tetragonal Mg7Hg4Zn4GeS16 (No. 82), (100) surface / r²SCAN / γ_surf: 0.45 J/m^2
monoclinic Sc2Zr (No. 12) / r²SCAN / ΔEf: 0.00 eV per atom
Ta3C (R-3m), dilute Si solute / r²SCAN / C-site substitutional solution enthalpy of Si: 2.11 eV / solution energy of Si on the C site at saturation: 4.04 eV / misfit volume of substitutional silicon on the carbon sublattice: 11.0 Å3
rhombohedral In3Al (No. 166), (0001) surface / RPBE (remark: relaxed again to a volume 8% larger than its try's) / RPBE ΔE_ads(*N): 1.87 eV